Calculated properties

SiH3SiH2SiH2 on Si-terminated Mo3Si(110) with 3.7 preadsorbed PF3 per nm², supercell area of 1.35 nm²; rev-vdW-DF2; d_min(Si–Mo), adsorbate Si to surface Mo 2.56 angstrom; shortest Si(adsorbate)–Si(surface) bond length 2.52 angstrom; d_min(H–Mo), adsorbate H to surface Mo 1.76 angstrom; maximum Si-H bond length within the adsorbate 1.84 angstrom; length of the longest Si-Si bond within the adsorbed species 2.46 angstrom
InP, substitutional silicon impurity at the phosphorus site, charge 0, spin 1/2, about Cs symmetry, nucleus: Si with 4 In at 2.55 to 2.65 Å, part of the defect and with the most spin; PBEsol on HSE06 geometries (remark: sensitive to the k-mesh; the isotropic part lacks core polarization); isotropic hyperfine constant a(²⁹Si) -12.1 MHz; anisotropic HF interaction constant b for ²⁹Si (defined by A∥ = a + 2b) -18.2 MHz
AlN, pair made of a substitutional calcium impurity at the aluminum site and a substitutional zinc impurity at the aluminum site, spin-1 center in the 0 charge state, symmetry close to C1; r2SCAN on HSE06 geometries; total spin population on the Al atoms 0.00 electrons; total spin population on the Ca atoms 0.08 electrons; total spin population on the N atoms 1.89 electrons; total spin population on the Zn atoms 0.04 electrons
amorphous InGaZnO_x (In/Ga/Zn molar ratio 3/1/2), O atom (bonded to 1 In, 1 Ga and 2 Zn; 3.97 Å from the defect) at an O vacancy with one H 3.6 Å away (charge -1; as H on metal; the missing O was bonded to 3 In and 1 Ga; the metals nearest to the vacant site are Zn at 1.5 Å, Ga at 1.6 Å, In at 2.5 Å, Zn at 2.8 Å and Zn at 3.5 Å); HSE06 on r2SCAN geometries (remark: such values missed their lab check; a learned potential made the glass; it may ionize in a larger cell; metals trap two of the electrons, and in HSE06 such forms are almost never as stable as charge +1); C_Q(¹⁷O) -2.89 MHz
the reaction Co(CO)3(NO)* → Co(CO)2(NO)* + CO* on Al/Co-terminated CoAl(110) precovered with 3.3 C2H5 per nm², 0.91 nm² cell; harmonic transition-state theory on rev-vdW-DF2 (remark: this method missed its lab check on clean surfaces' barriers; the saddle has no imaginary mode on a rigid slab; may be too fast, as any rise to the separated fragments isn't counted; further bonds break past the saddle); 200 °C forward rate constant, log10(k/s⁻¹) 10.8; 300 °C forward rate constant, log10(k/s⁻¹) 11.2; 400 °C forward rate constant, log10(k/s⁻¹) 11.4; common logarithm of the reaction probability per surface collision from the gas phase at 300 °C, layer blocking not included 0.0
gas-phase dissociative ionization e⁻ + Ni(OH)(dmap) → Ni(dmap) + OH⁺ + 2 e⁻, dmap: 1-dimethylamino-2-propoxo; ωB97M-V//ωB97X-D3(BJ) (remark: not checked against measurements); 0 K thermochemical limit for the reaction 17.11 eV
gaseous Cr(CO)4(PF3), name: tetracarbonyl(trifluorophosphine)chromium; PBE0-D3(BJ)//ωB97X-D3(BJ) (remark: not checked against measurements); VIE 8.37 eV; vertical EA 2.04 eV; adiabatic electron affinity (AEA) 2.41 eV; vertical detachment energy (VDE) of the anion 2.77 eV
α-cristobalite SiO2(101) with 4.9 Q³ silanols/nm², surface O atom (bonded to Si, and to Ni of the adsorbate; accepting an H bond from O; level with the adsorbate-free surface's top heavy atom) beside the adsorbed product of the step O-Ni(C5H5)* + H2S → O-Ni(SH)* + CpH (earlier: NiCp2 binds at O-H and loses Cp as CpH), surface concentration Γ = 0.61 nm⁻²; HSE06 ΔSCF on r2SCAN+rVV10 geometries (remark: its lab check passed, but had no case like this; the product may have lower forms); O 1s binding energy (referenced to the vacuum level of the adsorbate-free surface, calibrated to one measured line) 536.74 eV; O 1s BE shift from the substrate signal -1.21 eV
Nb2N (space group #162), manganese diffusion via vacancies, occupying the Nb lattice site, associated with a missing Nb atom; r2SCAN meta-GGA (remark: not checked against measurements; activation energies built on it missed their lab check); migration energy in the (001) plane 2.99 eV; upper limit on the migration energy for diffusion in all three dimensions 3.46 eV; energy of the highest solute–vacancy exchange transition state above the lowest-energy solute–vacancy pair 2.02 eV
O vacancy near the interface of orthorhombic HfO2(100) on amorphous SiO2, 3.0 Å into the orthorhombic HfO2 from interface 1, total charge 0, reaction: among the atoms of the O vacancy + H2, a step that breaks Hf-H and forms Hf-H and Hf-H; r2SCAN meta-GGA (remark: one path at one site in one model; the start was held apart, and is no minimum; not checked against measurements); initial-state energy on the reaction path, measured from the bare neutral site and isolated H2 -0.54 eV
amorphous phase of TiSi2O6, one Cl2 molecule, most stable location in one simulation box, center-to-nearest-atom distance in undisturbed glass: 2.98 Å, shortest contact: Cl···O 3.22 Å; r2SCAN+rVV10 (remark: not checked against measurements; a learned potential made the glass; bonds of the glass change; for the intact gas, which may also react with the glass); energy of solution from the gas phase (negative if energetically favourable) -0.57 eV; zero-point energy correction to the solution energy 0.02 eV
hydrogen loss from adsorbed SiHCl3 (SiHCl3* → SiCl3* + H*) on the Si-terminated C54-TiSi2(111) slab carrying 1.7 preadsorbed C6H6/nm², supercell area of 1.82 nm²; r2SCAN+rVV10//rev-vdW-DF2 (remark: the same calculation in rev-vdW-DF2 missed its lab check on clean surfaces' barriers; any barrier to entering the layer is left out; no saddle, as the path falls straight to the products); apparent barrier along the proposed path, referenced to the gas-phase reactant -0.45 eV
CH3 adsorbed on the Al/Ni-terminated (110) surface of NiAl precovered with 1.2 iPr-amd per nm², 1.64 nm² cell, iPr-amd: N,N'-diisopropylacetamidinate; rev-vdW-DF2 (remark: this method missed its lab check on clean surfaces); E_ads (negative if bound) -1.59 eV
monoclinic ZrO2, pair made of a substitutional calcium impurity at the zirconium site and a substitutional fluorine impurity at the oxygen site, charge 0, spin 1/2, on the O site with 3 Zr at a mean 2.09 Å, about C1 symmetry, nucleus: Zr with 7 O at 2.04 to 2.35 Å, 2.06 Å from the atom with the most spin; HSE06 hybrid DFT (remark: this charge is never the stable one; the isotropic part is numerically unsure by about 3 MHz; the isotropic part lacks core polarization); ⁹¹Zr isotropic hyperfine coupling constant 16.5 MHz
initially bare monoclinic WO3 (001) surface at a HBr coverage of 0.9 nm⁻², 1.08 nm² supercell; r2SCAN+rVV10; mean net atomic charge (Bader) before modification, surface O that gains 1 added H neighbors -0.80 e; mean net atomic charge (Bader) after modification, surface O with 1 added H neighbours -1.05 e
second saddle point along the aqueous acid-hydrolysis pathway for Si-N bond scission in Si(OH)3-N(CH3)SiH3 by H3O⁺ (SiCN cluster model), 3 further explicit waters, etchant at 1 mol/L, associative path; at this point: Si-N breaks and H transfer; B3LYP-D4/C-PCM; Si(central)–N(leaving) bond length 2.579 angstrom; abs(ν_imag) 62 cm^-1